gaseous CrOCl4, name: tetrachlorooxochromium by ωB97X-D3(BJ) → maximum Cl-Cr-O angle 108 degrees